Computed values

DFT-r2SCAN predicts that Lu4YLa3O12 (No. 6) (remark: doubtful: it includes the strain energy of another functional's geometry) has a mixing enthalpy with respect to Pnma LaLuO3 and Pnma YLuO3 of 6.093 meV atom⁻¹.

DFT-PBEsol gives a neutral W-site vacancy (site 2 of 2) in W2Ta3N5 (No. 38) (50-atom supercell, referenced to the pure elements) an E_form of -1.47 eV.